First-principles data

TiRhP (P-62m) / SevenNet-l3i5 (machine-learned potential) / mean atomic volume: 14.1 Å^3/atom
PtCd2Ag2 (Cm) / HSE / mean atomic volume: 18.0 Å^3/atom
Pt4SeS3O16 (Imm2) / r²SCAN / mean atomic volume: 11.7 Å^3/atom
BaAlSiF (P4/nmm) / r²SCAN / mean atomic volume: 21.8 Å^3/atom
Mg3CdPt6Si2 (R3m) / GGA-PBEsol / mean atomic volume: 16.0 Å^3/atom
TiAu4Zn3 (Cmmm) / MACE-MPA-0 (machine-learned potential) / mean atomic volume: 16.5 Å^3/atom
ZnVO3 (P-1) / r²SCAN / mean atomic volume: 13.7 Å^3/atom
Al2S3 (I41md) / GGA-PBEsol / mean atomic volume: 23.6 Å^3/atom
La2SnO5 (Pbam) / r²SCAN / mean atomic volume: 13.6 Å^3/atom
ordered Mg0.4Zn0.6S (I-4m2) / HSE / mean atomic volume: 21.0 Å^3/atom
Rh5CoAl4 (P4/mmm) / GGA-PBEsol / mean atomic volume: 13.0 Å^3/atom
Hf3ZrW2Si6C12 (P31m) / PET-OMat-S (machine-learned potential) / mean atomic volume: 12.8 Å^3/atom
Co5CuAl6 (Cmmm) / SevenNet-l3i5 (machine-learned potential) / mean atomic volume: 11.9 Å^3/atom
Ca3PBr3 (Pm-3m) / LC-ωPBE / mean atomic volume: 28.8 Å^3/atom
Zr4Se3S (I4mm) / GFN1-xTB (tight binding) (remark: doubtful: it relaxed to a cell whose proportions differ from the given one's by over 8%) / mean atomic volume: 21.5 Å^3/atom
Mg2Zr2Zn (I4/mmm) / GGA-PBEsol / mean atomic volume: 20.1 Å^3/atom
Zr2PS2 (R-3m) / rVV10 / mean atomic volume: 21.3 Å^3/atom
NiCu3Al3 (R3m) / GGA-PBEsol / mean atomic volume: 12.7 Å^3/atom
Bi3Sb3Te8 (C2/m) / MACE-MPA-0 (machine-learned potential) / mean atomic volume: 35.3 Å^3/atom
Sc2CoSiGe (C2/m) / MACE-MPA-0 (machine-learned potential) / mean atomic volume: 16.5 Å^3/atom
Sr2HfTe4 (Pbam) / MACE-MPA-0 (machine-learned potential) / mean atomic volume: 35.5 Å^3/atom
InGa3PBi3 (Amm2) / r²SCAN / mean atomic volume: 30.2 Å^3/atom
Cu2HfAs2 (P-3m1) / PET-OMAD-S (machine-learned potential) / mean atomic volume: 16.6 Å^3/atom
PdAuIn2 (P-3m1) / MACE-MPA-0 (machine-learned potential) / mean atomic volume: 22.1 Å^3/atom